Computed values

## baddeleyite-type HfO₂, native hafnium interstitial, net spin 0 μB at charge 0 and 1 μB at charge -1
DD-r²SCAN results
remark: a lower electronic state was found; from an extrapolated curve; such barriers missed their lab check, and real ones can be far lower
classical barrier for electron capture at charge state 0 (configuration-coordinate diagram): 0.00 eV
Marcus barrier for electron capture in charge state 0: 0.00 eV

## wurtzite GaN (P63mc), F on N's site next to a vacancy of Ga, net spin 1 μB at charge 0 and 0 μB at charge -1
HSE06 hybrid DFT results
transition level ε(0/−) measured from the VBM: 1.53 eV
transition level ε(0/−) measured down from the CBM: 1.69 eV

## amorphous InGaZnO4 of low density (5.24 g/cm³), O atom (bonded to 2 In and 1 Zn at 1.92 to 2.09 Å), defect-free, quenched sample 2
r²SCAN with semicore states results
remark: such values missed their lab check; a learned potential made the glass
electric quadrupole coupling constant C_Q of the O-17 nucleus: 5.28 MHz

## wurtzite Al0.75Sc0.25N with Zn on 2.08% of the cation sites and Si on 2.08% of the cation sites, stress-free, one quasi-random Al34Sc12SiZnN48 cell
DFT-LDA results
remark: the same calculation in r2SCAN+rVV10 missed its lab check
square of the thickness-mode electromechanical coupling factor kt: 17.5 %

## (404̄3)[12̄10] symmetric tilt grain boundary of hcp Ru
r²SCAN + Landauer transport results
remark: this method missed its lab check
specific resistance (resistance × area): 0.679 fΩ m²
⟨R⟩, average electron reflection probability: 51.5 %
ballistic Landauer conductance per unit area: 0.7580 ×10¹⁵ S/m²

## SiCl4 adsorbed on AlN(10-10), with one OH on each top Al and one H on each top N, coverage 1.08 per nm², intact
r²SCAN+rVV10 results
remark: the surface is metastable, as it has a lower form; at best metastable, as a reacted form is lower in r2SCAN+rVV10
sum of the net atomic Bader charges over the adsorbate: 0.00 e
adsorption-induced vacuum level shift: 1.60 eV

## hydroxylated α-cristobalite SiO₂(101) (single silanols, 4.9 OH/nm²), band of the antisymmetric deformation of CH3 bonded to C (12 modes per cell) at the reacting site after the step O-H* + Mo(NtBu)2(NMe2)2 → O-Mo(NtBu)2(NMe2)* + HNMe2, 1.6 nm² cell
rev-vdW-DF2 results
remark: such values missed their lab check in r2SCAN+rVV10; the product may have lower forms
ω_harm (intensity-weighted mean): 1441 cm⁻¹

## Hf₀.₅Zr₀.₅O₂:Nb,N (P21/c monoclinic) with 12.5% cation-site Nb and 6.25% anion-site N, stress-free, one quasi-random Hf14Zr14Nb4O60N4 cell
DFT (PBEsol) results
remark: not checked against measurements
theoretical band gap (counting any defect levels): 2.77 eV